First-principles data

We ran PBE on Sb replacing Te (site 2 of 2) in Mg<sub>2</sub>Hg<sub>2</sub>SeTe<sub>3</sub> [#25] (16.7% Sb substitution) and found that its cell parameter a is 4.529 angstrom, its b-axis length is 9.243 angstrom, its unit-cell edge length c is 6.443 angstrom, its average distance from the impurity site to the 4 nearest atoms is 2.793 angstrom and its change in average atomic volume is -0.157 %.
When Ni<sub>4</sub>GeSi [#31] is calculated with PBEsol, the cell parameter a is 3.744 angstrom, the b-axis length is 4.996 angstrom, the unit-cell edge length c is 7.091 angstrom, the density is 8.401 g/cm³, the average nearest-neighbor distance is 2.326 angstrom and the separation of the closest pair of atoms is 2.301 angstrom.